Heusler Ru2MnGa (Fm-3m) / DFT (r2SCAN) / compression modulus: 226 GPa
ScCrO3 (Pnma) / hybrid DFT (HSE06) / calculated electronic band gap: 4.33 eV
AuAgK2O4 (Immm) / DFT (r2SCAN) / compression modulus: 36 GPa
CuNpPO (P4/nmm) / DFT (r2SCAN) / enthalpy of formation: -1.90 eV atom⁻¹
Mg6Na2O7 (R-3m) / DFT (r2SCAN) / magnetic moment: 0.00 Bohr magnetons per atom
NaMn2P2 (I4/mmm) / DFT (r2SCAN) / V/N: 17.3 Å^3/atom
RbCoBr3 (I4/mcm) / r²SCAN+rVV10 / V/N: 27.4 Å^3/atom
perovskite praseodymium scandium oxide / DFT-PBE / density ρ: 5.80 g/cm³ / energy above the convex hull of competing phases: -31 meV per atom; vs lab value: density = 5.965 g/cm³ (perovskite, from unit-cell volume)
MgPt2Al (Fm-3m) / DFT (r2SCAN) / density ρ: 12.37 g/cm³ / energy above the convex hull of competing phases: 54 meV per atom / cohesive energy per atom: 5.14 eV atom⁻¹ / electronic density of states at the Fermi level N(EF): 0.37 per eV per atom
AuI2Br (P-1) / r²SCAN+rVV10 / lowest optical phonon frequency at Γ: 26 cm-1 / highest zone-centre vibrational frequency including the LO shift: 210 cm-1
LaPt2B (P6222) / DFT (r2SCAN) / magnetic moment: 0.00 Bohr magnetons per atom
CuLuSrS3 (Cmcm) / hybrid DFT (HSE06) / calculated smallest direct band-gap energy Eg,dir: 2.49 eV
LaKSe2 (R-3m) / r²SCAN+rVV10 / density ρ: 4.38 g/cm³ / energy above the convex hull of competing phases: -104 meV per atom / cohesive energy per atom: 4.74 eV atom⁻¹
RuCrF7 (P-1) / r²SCAN+U / V/N: 12.1 Å^3/atom
Bi2FeTe4 (R-3m) / r²SCAN+rVV10 / magnetic moment: 0.00 Bohr magnetons per atom
Bi7Pt6Gd7 (R3) / DFT (r2SCAN) / V/N: 26.4 Å^3/atom